{"formula": "CuNi4Mo", "sg": "I422, tetragonal", "xc": "PET-OMat-S (machine-learned potential)", "cell volume per atom [A^3/atom]": 12.7}